When intermetallic W3Nb [Pm-3m, #221] is calculated with DFT (r2SCAN), the average volume per atom is 16.8 Å3/atom.

We ran MACE-MPA-0 (machine-learned potential) on tantalum arsenide (TaAs2) [I4/mmm, #139] and found that its C44 is 88.41 GPa, its Poisson's ratio from the Hill-averaged bulk and shear moduli is 0.241, its polycrystalline P-wave velocity is 5.137 km s⁻¹, its transverse wave speed cT in a polycrystalline solid is 3.002 km s⁻¹ and its elastic Debye temperature θD is 385.6 K.

We ran r2SCAN+rVV10 on InAl2N3 [P3m1] (-1.5% biaxial strain in the (0001) plane) and found that its calculated Eg (direct) is 1.500 eV.

We ran DFT (LDA) on titanium vanadium boride (TiVB2) [P4/mmm, #123] (keeping the TiVC2 lattice) and found that its electronic density of states near the Fermi level (within about 0.2 eV) is 0.328 states/eV per atom and its average vF is 6.504 10⁵ m/s.

We ran PET-OMAD-S (machine-learned potential) on Ga3NP2 [P3m1, #156] and found that its C44 is 44.22 GPa, its Poisson's ratio from the Hill-averaged bulk and shear moduli is 0.283, its Vickers hardness predicted by an empirical model is 7.364 GPa, its polycrystalline P-wave velocity is 5.897 km s⁻¹, its transverse wave speed cT in a polycrystalline solid is 3.244 km s⁻¹ and its elastic Debye temperature θD is 418.4 K.

When bcc V is calculated with LAK, the electronic density of states near the Fermi level (within about 0.2 eV) is 1.707 states/eV per atom and the average vF is 3.929 10⁵ m/s.

We ran DFT-PBEsol on GaInBP3 [P3m1, #156] (remark: doubtful: the gap is so narrow that the bands may be inverted) and found that its electron effective mass is 0.14 mₑ.

When WCo2Ag [P4/mmm] (on the lattice of TaCo2Ag) is calculated with DFT-PBEsol (remark: without LO-TO splitting), the maximum zone-center phonon frequency (no LO-TO splitting) is 254 cm-1.

When hafnium tungsten aluminum carbide (HfW3Al2C2) [P3m1, #156] is calculated with DFT-PBEsol, the min. optical phonon freq. at Γ (imag. as negative) is 60.12 cm-1, the phonon contribution to the basal-plane electrical resistivity at 300 K is 18.95 uOhm cm, the phonon-limited electrical resistivity ρc at 300 K is 461.9 uOhm cm, the λe-ph is 0.383 and the average distance an electron travels between collisions at 300 K is 6.858 nm.

When MgSiSe3 [R-3, #148] is calculated with PET-OMAD-S (machine-learned potential), the C44 is 26.50 GPa, the Poisson's ratio from the Hill-averaged bulk and shear moduli is 0.298, the polycrystalline P-wave velocity is 4.875 km s⁻¹, the transverse wave speed cT in a polycrystalline solid is 2.614 km s⁻¹ and the elastic Debye temperature θD is 315.3 K.

When gallium aluminum nitride (GaAl2N3) [I4/mmm, #139] (+3% strain along the [100] axis, no transverse cell relaxation) is calculated with PET-OMat-S (machine-learned potential), the strain energy is 11.90 meV per atom and the longitudinal stress in uniaxial tension (+) or compression (−) is 13.95 GPa.

When Heusler ScPd2In is calculated with MS2, the electronic density of states near the Fermi level (within about 0.2 eV) is 0.470 states/eV per atom and the average vF is 6.766 10⁵ m/s.